Simulation summary

Compound	System	Theory	Remark	Δ‡H at 298 K (singlet PES, referenced to separated reactants) [kJ mol⁻¹]
the gas-phase reaction Hf(CH3O)3Cp + Si(OH)(CH3)(OSiH3)2 → Hf(OSi(CH3)(OSiH3)2)(CH3O)2Cp + CH3OH	second reactant: a molecular model of a silanol beside a methyl; surface modeled: a low-k organosilicate	PBE0-D3(BJ)//ωB97X-D3(BJ)	not checked against measurements; the saddle lies below the separated products	-48.8